Computed values

MgNi2O3 [Immm, orthorhombic], transition: Néel by r2SCAN fit to orders -> Weiss temperature θ from a fit to spin-configuration energies -448 K